Simulation summary

Q: What does r²SCAN+rVV10 give for Tl₄Hg₃O₄ (space group P2/m)?
A: The net magnetic moment μ is 0.00 μB/atom.

Task: estimate the r2SCAN result for CsCu₃O₂ (space group P6₃/mmc).
Answer: net magnetic moment μ 0.00 μB/atom